Simulation summary

## niobium arsenide (NbAs) (I4$_{1}$md, tetragonal), freestanding 0.59-nm-thick (001)-oriented thin film, thickness: 4 atomic layers, termination: asymmetric (Nb on top), adsorbate: F (ordered, top side only), coverage: 8.3 atoms/nm²
RPBE on rescaled r2SCAN geometries results
remark: functionals differ widely on its moments
largest atomic moment, m$_{max}$: 0.00 Bohr magnetons

## a-InGaZnO (In:Ga:Zn = 2:2:1), O atom (bonded to 2 In and 1 Ga; 3.39 Å from the defect) at interstitial H (charge -1; as a hydroxyl; nearest metals Zn at 2.4 Å, Ga at 2.5 Å, In at 2.5 Å, In at 3.0 Å and Ga at 3.2 Å)
r²SCAN results
remark: not checked against measurements; a learned potential made the glass; it may ionize in a larger cell; metals trap two of the electrons, and in HSE06 such forms are almost never as stable as charge +1; without the cell's charged background, about 0.2 eV higher per unit of positive charge; with the core hole its sign may differ
initial-state O 1s binding energy relative to the average for oxygen in the defect-free film: -0.33 eV
defect-induced initial-state shift in the O 1s binding energy of the same atom: -0.10 eV

## gas-phase dissociative ionization e⁻ + SnH2(NHMe2) → SnH(NHMe2)⁺ + H + 2 e⁻
ωB97M-V//ωB97X-D3(BJ) results
remark: not checked against measurements
thermochemical threshold E$_{th}$(0 K): 8.68 eV

## TaNiP (Pnma, orthorhombic), after r2SCAN structural relaxation, unit cell with b < a < c
LAK results
areal ballistic conductance for transport normal to the (111) plane: 0.178 ×10¹⁵ S/m²

## gas-phase dissociation SiBr(NMe2)3 → SiBr(NMe2)2 + NMe2
PBE0-D3(BJ)//ωB97X-D3(BJ) results
remark: not checked against measurements
bond dissociation energy at 0 K: 3.93 eV

## layered hexagonal phase of AlN containing calcium at 8.33% and vanadium at 4.17% of the cation sites, constrained to stay flat, stress-free, Al$_{42}$Ca$_{4}$V$_{2}$N$_{48}$ SQS supercell, one configuration
r2SCAN+rVV10 results
average AIM (Bader) charge of Al: 2.52 e
average AIM (Bader) charge of Ca: 1.39 e
average AIM (Bader) charge of V: 2.00 e
average AIM (Bader) charge of N: -2.40 e

## gaseous GaMe(PH3), name: methyl(phosphine)gallium
ωB97X-D3(BJ) results
Hirshfeld atomic charge of Ga: 0.13 e
sum of Hirshfeld atomic charges over the CH3 ligand: -0.26 e
Hirshfeld charge of the phosphine ligand: 0.12 e

## tantalum (Ta) (Im$\bar{3}$m, cubic), (001)[100] shear loading, all other σ$_{ij}$ = 0
r²SCAN results
true shear stress at a shear strain of 1.4%: 1.03 GPa
true shear stress at a shear strain of 3.5%: 2.64 GPa
true shear stress at a shear strain of 7%: 4.86 GPa
true shear stress at a shear strain of 10.5%: 6.09 GPa
true shear stress at a shear strain of 14%: 8.37 GPa
true shear stress at a shear strain of 17.5%: 11.0 GPa